1. WMn2 (No. 227): r2SCAN+rVV10 density of states within about 0.4 eV of the Fermi level 1.182 states/eV per atom
2. RbKNaSb (No. 164): MACE-MPA-0 (machine-learned potential) bulk modulus 13 GPa